Computed values

Sn8Pd3Au5 (space group No. 164) ((0001) biaxial strain, ε = -0.75%) was studied in WC, where its electronic density of states near the Fermi level (within about 0.4 eV) equals 0.365 states/eV per atom.
Cu6RhIr (space group No. 187) was studied in PET-OMAD-S (machine-learned potential), where its minimum optical phonon frequency ω_min at the Γ point (imaginary modes negative) equals 64.04 1/cm.
SnFe4Ge7 (space group No. 38) ((100) biaxial strain, ε = -1%) was studied in SevenNet-l3i5 (machine-learned potential), where its strain energy per atom equals 1.706 meV atom⁻¹ and its average in-plane stress (σxx + σyy)/2 (tensile > 0) equals -1.821 GPa.
W2NbTa (space group No. 216) was studied in DFT (LDA), where its electronic density of states near the Fermi level (within about 0.2 eV) equals 0.667 states/eV per atom and its mean carrier speed at the Fermi energy equals 7.207 10⁵ m/s.
Within GW (G₀W₀@PBE), rock salt sodium bromide ((111) biaxial strain, ε = +1.5%) is found to have a theoretical band gap of 6.37 eV. In experiments on unstrained NaBr (NaCl structure, Fm-3m), the band gap is 7.5 eV.
Within DFT-PBEsol, Sn2CaBaO6 (space group No. 123) is found to have an atomic volume of 13.5 A^3/atom.
CrPtTe4 (space group P2/m) (at 2 GPa) was studied in DFT-PBE, where its magnetization M equals 0.46 Bohr magnetons per atom.
Rb2As3 (space group No. 69) was studied in DFT-HSE06, where its theoretical band gap equals 0.93 eV.
Within PET-OMat-S (machine-learned potential), Ni3CoO4 (space group No. 65) is found to have an atomic volume of 9.5 A^3/atom.
Pb2ZrTiO6 (space group Pmm2) (started as Pmm2) was studied in MACE-MPA-0 (machine-learned potential), where its atomic volume equals 14.7 A^3/atom.
Within WC, SiGe (space group Pmma) (+2.4% biaxial strain in the (100) plane, other dimensions held) is found to have a minimum optical phonon frequency ω_min at the Γ point (imaginary modes negative) of 105.2 1/cm.
ReSnTe4 (space group No. 10) was studied in PET-OMAD-S (machine-learned potential) (remark: doubtful: it relaxed to a cell whose proportions differ from the given one's by over 8%), where its atomic volume equals 27.6 A^3/atom.
Within DFT-PBE, GeSi5N8 (space group No. 6) ((100) plane strained biaxially by -3.6%, remaining dimensions unchanged) is found to have a theoretical band gap of 4.32 eV.
FeCuOS (space group No. 6) was studied in DFT-PBEsol, where its average distance from the Fe site to its first coordination shell equals 2.190 angstrom.
ZnMgO2 (space group No. 115) ((001) biaxial strain, ε = +1.5%) was studied in DFT-r2SCAN, where its minimum optical phonon frequency ω_min at the Γ point (imaginary modes negative) equals 195.2 1/cm and its average ε∞ equals 3.458.
Within DFT (LDA), NbSi4C5 (space group No. 156) is found to have an electronic density of states near the Fermi level (within about 0.2 eV) of 0.344 states/eV per atom.
Pb7S6Se (space group No. 12) (uniaxial strain ε = -1% along [001]) was studied in CHGNet 0.3.0 (machine-learned potential), where its atomic volume equals 27.6 A^3/atom.
BiVO4 (bismuth vanadium tetraoxide) (space group No. 60) was studied in DFT-PBE, where its bulk modulus B equals 75 GPa. In experiments on BiVO4 (C2/c), the bulk modulus is 150 GPa.
Within DFT-PBE, FeCo2Ni (space group P4/mmm) is found to have an electronic density of states near the Fermi level (within about 0.2 eV) of 0.924 states/eV per atom, a spin polarization P close to the Fermi level of -47.98 % and a largest single-site spin moment (m_max) of 2.520 Bohr magnetons.
Within PW91, NiPd3GeSi3 (space group No. 6) is found to have an electronic density of states near the Fermi level (within about 0.2 eV) of 0.300 states/eV per atom.
Within HSE06@PBE, Tl2SiF6 (space group Fm-3m) is found to have a theoretical band gap of 6.03 eV.
PbGeO4 (space group Pmn21) was studied in DFT-PBEsol, where its density equals 8.125 g/cm^3, its mean nearest-neighbour (NN) spacing equals 1.969 angstrom, its lattice parameter along the a axis equals 3.142 angstrom, its b-axis lattice constant equals 9.659 angstrom, its c equals 4.630 angstrom and its mean distance d_avg of the 6 nearest atoms from the Pb site equals 2.152 angstrom.
Within DFT-PBE, In4Sn (space group C2/m) (-1.5% biaxial strain in the (001) plane) is found to have an electronic density of states near the Fermi level (within about 0.2 eV) of 0.456 states/eV per atom and an average in-plane stress (σxx + σyy)/2 (tensile > 0) of -1.002 GPa.
A nanosheet of GeSb2Se4 was studied in DFT-r2SCAN (remark: doubtful), where its electron affinity (EA) equals 4.75 eV.